Calculated properties

With DFT-r2SCAN, we obtain for YPdPt₂Ge₂ (P-3m1) a volume per atom of 17.7 Å³/atom.
With DFT-r2SCAN, we obtain for CmOCl (P4/nmm) an effective mass of electrons in the (001) plane of 1.1 m0.
Calculations on ordered Ta₀.₅Nb₀.₅IrSn (Pm) with DFT-r2SCAN yield a tin 5s occupation number per atom of 1.3, a DOS-weighted average of E − E_VBM over occupied Sn 5s states of -7.78 eV, a tin 5p occupation number per atom of 2.9 and a DOS-weighted average of E − E_VBM over occupied Sn 5p states of -2.91 eV.
Calculations on NiRhIr₂ (I-4m2) with DFT-r2SCAN yield an average Bader charge of Ni of 0.33 e, an average Bader charge of Rh of 0.02 e and an average Bader charge of Ir of -0.17 e.
With DFT-r2SCAN, we obtain for LaMg2Al2 (I4/mmm) a modulus of the magnesium nuclear quadrupole coupling e²Qq/h of 3.83 MHz, a highest Mg NQR frequency of 1.15 MHz, an electric field gradient (EFG) V_zz at aluminum nuclei of -0.21 ×10²¹ V/m², an Al-site field-gradient asymmetry parameter of 0.00, a modulus of the aluminum nuclear quadrupole coupling e²Qq/h of 0.753 MHz and a highest Al NQR frequency of 0.226 MHz.
With DFT-r2SCAN, we obtain for NbFe₄Co (F-43m) a volume-normalised absorption cross-section of a small spherical particle in water over 400–700 nm of 12 μm²/μm³ and a volume-normalised absorption cross-section of a small spherical particle in water over 700–1350 nm of 3.4 μm²/μm³.
With r2SCAN+SOC, we obtain for K(NH₃)₂I (C2/c) a r2SCAN-calculated gap including spin-orbit effects of 4.06 eV.
Calculations on LaAsO₄ (lanthanum arsenate) (I4₁/amd) with DFT-r2SCAN yield an elastic constant C11 of 201 GPa, an elastic constant C12 of 35.8 GPa, an elastic constant C13 of 85.5 GPa, an elastic constant C33 of 271 GPa, an elastic constant C44 of 42.0 GPa and an elastic constant C66 of 7.7 GPa.
Calculations on HfTiC (P3m1) with DFT-r2SCAN yield a width of the hyperbolic region of 0.00 eV and an average interband ε₂ between 800 and 2500 nm of 25.
With DFT-r2SCAN, we obtain for FeRhIr₆ (P4/mmm) a DOS at E_F with SOC of 0.87 per eV per atom and an E_coh with spin-orbit coupling of 6.08 eV atom⁻¹.
With r2SCAN+U, we obtain for Ba₃BiFe₂O₉ (P-3m1) an elastic constant C11 of 266 GPa, an elastic constant C12 of 88.4 GPa, an elastic constant C13 of 76.9 GPa, an elastic constant C33 of 274 GPa, an elastic constant C44 of 76.8 GPa and an elastic constant C14 of 16.4 GPa.
Calculations on RbTlIrF₆ (P-31c) with DFT-HSE06 yield a maximum absolute local magnetic moment on Ir (atomic-sphere integration) of 0.54 μB.
With r2SCAN+SOC, we obtain for C₉H₁₁N₃O₂S (P-1) a VB spin splitting of 0.00 meV, a linear-in-k valence-band spin-splitting parameter of 0.00 eV Å, a spin splitting Δ_CB of 0.00 meV and a spin-splitting strength α in the conduction band of 0.00 eV Å.
With DFT-HSE06, we obtain for Rb₂PtO₂ (I4/mmm) a maximum absolute local magnetic moment on Pt (atomic-sphere integration) of 0.75 μB and a maximum absolute local magnetic moment on O (atomic-sphere integration) of 0.44 μB.
With DFT-r2SCAN, we obtain for Ni₃AuAs₈ (R-3) an incompressibility of 121 GPa.
With r2SCAN+rVV10, we obtain for Ca₂Sc₂Sb₂P (I4/mmm) an imaginary part of the interband dielectric function at 0.5 eV of 11, an imaginary part of the interband dielectric function at 0.75 eV of 6.1, an imaginary part of the interband dielectric function at 1 eV of 4.5, an imaginary part of the interband dielectric function at 1.25 eV of 5.3, an imaginary part of the interband dielectric function at 1.5 eV of 5.9 and an imaginary part of the interband dielectric function at 2 eV of 9.4.
With DFT-r2SCAN, we obtain for Ca₂CoPt₃Ge₄ (P-4m2) a formation energy of -0.73 eV atom⁻¹.
Calculations on Au₉Sn (C2/m) with DFT-r2SCAN yield a mean Bader atomic volume of gold of 18.2 Å3 and a mean Bader atomic volume of tin of 16.8 Å3.
With r2SCAN+rVV10, we obtain for RbCaICl₂ (P4/mmm) a conduction-band density-of-states effective mass of 0.39 m0, a N_C (300 K) of 6e+18 cm^-3, an energy difference between the first and second conduction bands of 0.21 eV, a hole mass of 1.9 m0, a hole DOS mass m_dh of 3.6 m0 and a 300 K effective density of valence-band states N_V of 1.7e+20 cm^-3.
Calculations on PdCuAl₃ (P3m1) with DFT-r2SCAN yield an imaginary part of the interband dielectric function at 3 eV of 16 and an imaginary part of the interband dielectric function at 5 eV of 6.1.
With DFT-r2SCAN, we obtain for KNbV2O8 (Pnma) a b-axis hole mass m_h,b of 7.4 m0, an effective mass of holes in the c direction of 11 m0 and an a-axis hole effective mass of 17 m0.
Calculations on Ba₂IrO₄ (P2₁/c) with DFT-r2SCAN yield a NN Ir–O separation of 1.89 Å and a NN Ba–O separation of 2.59 Å.
Calculations on TiMoRe (Cmcm) with DFT-r2SCAN yield a plasma energy ħω_p of 5.73 eV, a root-mean-square Fermi velocity of 6.78 ×10⁵ m/s, a figure of merit ρ_0λ of 10.5 ×10⁻¹⁶ Ω m², a smallest intraband plasma frequency of 4.31 eV, a highest plasma frequency ω_p in any direction of 6.63 eV and a ρλ product along the best axis of 7.84 ×10⁻¹⁶ Ω m².
Calculations on Sr₂Pd₅Cu₅ (Pmmm) with DFT-r2SCAN yield a ρλ along the worst axis of 27.3 ×10⁻¹⁶ Ω m².
Calculations on Sr2GaRuO6 (C2/m) with DFT-r2SCAN yield a Curie-Weiss temperature θ_CW of -232 K.
Calculations on Cs₂KAg₂Br₇ (I4/mmm) with r2SCAN+rVV10 yield a plasma energy ħω_p of 2.31 eV, a root-mean-square Fermi velocity of 6.12 ×10⁵ m/s, a figure of merit ρ_0λ of 56.8 ×10⁻¹⁶ Ω m², a smallest intraband plasma frequency of 0.23 eV, a highest plasma frequency ω_p in any direction of 2.83 eV and a ρλ product along the best axis of 38.0 ×10⁻¹⁶ Ω m².
Calculations on CaYAg₂Ga₄ (Amm2) with DFT-r2SCAN yield an elastic constant C44 of 31.6 GPa, an elastic constant C55 of 52.7 GPa and an elastic constant C66 of 60.3 GPa.
Calculations on CdFeNpO₆ (P4₂nm) with DFT-HSE06 yield a maximum absolute local magnetic moment on Fe (atomic-sphere integration) of 4.03 μB and a maximum absolute local magnetic moment on O (atomic-sphere integration) of 0.10 μB.
Calculations on Ba₂SnSbS₅ (Cmc2₁) with r2SCAN+rVV10 yield a volume per atom of 27.2 Å³/atom.
Calculations on WRh (P4/mmm) with DFT-r2SCAN yield an incompressibility of 318 GPa.
With DFT-r2SCAN, we obtain for AgZn4Ga (C2/m) an elastic constant C46 of -2.6 GPa.
With DFT-r2SCAN, we obtain for MgZn₂In (P4/mmm) a formation energy of -0.01 eV atom⁻¹.